When orthorhombic ordered Ru<sub>2</sub>Si<sub>1.5</sub>Ge<sub>1.5</sub> [No. 21] is calculated with r2SCAN, the mean Si–neighbor distance (2 nearest neighbors) is 2.388 Å.
We ran PBEsol on Y4Ni2Si3Ge [Cm] and found that its mean Si–neighbor distance (2 nearest neighbors) is 2.404 Å and its mean Ge–neighbor distance (2 nearest neighbors) is 2.402 Å.
We ran PBEsol on orthorhombic Ge1 K2 Rb2 Si1 Zn2 [No. 38] and found that its mean Si–neighbor distance (2 nearest neighbors) is 2.355 Å.
We ran PBEsol on monoclinic Ni1 Si2 Y2 [No. 12] and found that its mean Si–neighbor distance (2 nearest neighbors) is 2.400 Å.